{"formula": "YSc3Rh", "sg": "Pmmn, #59", "xc": "r2SCAN", "bulk modulus [GPa]": 61}
{"formula": "IrPd8", "sg": "I4/mmm, #139", "xc": "r2SCAN", "bulk modulus [GPa]": 196}
{"formula": "trigonal selenium", "sg": "P3121, #152", "xc": "r2SCAN+rVV10", "bulk modulus [GPa]": 20, "lab value": "bulk modulus 9.1 GPa (hexagonal, 298 K)"}
{"formula": "NbRhGe", "sg": "Pnma", "xc": "r2SCAN", "bulk modulus [GPa]": 221}
{"formula": "ordered CaHf0.5Zr0.5Sb2", "sg": "P2/m, #10", "xc": "r2SCAN+rVV10", "bulk modulus [GPa]": 61}
{"formula": "BaLaCuTe2Se", "sg": "Cmcm", "xc": "r2SCAN+rVV10", "bulk modulus [GPa]": 44}
{"formula": "Mn2FeF6", "sg": "P42/mnm, #136", "xc": "r2SCAN+U", "bulk modulus [GPa]": 99}
{"formula": "MgPdAuGa", "sg": "F-43m", "xc": "r2SCAN", "bulk modulus [GPa]": 122}
{"formula": "Ga5P3Se2S", "sg": "Pmm2, #25", "xc": "r2SCAN", "bulk modulus [GPa]": 61}
{"formula": "Sr2LaPd4Ge4", "sg": "Immm", "xc": "r2SCAN", "bulk modulus [GPa]": 86}
{"formula": "HfMoCr4", "sg": "F-43m", "xc": "r2SCAN", "bulk modulus [GPa]": 237}
{"formula": "Hf3RhCu2", "sg": "Cmmm, #65", "xc": "r2SCAN", "bulk modulus [GPa]": 155}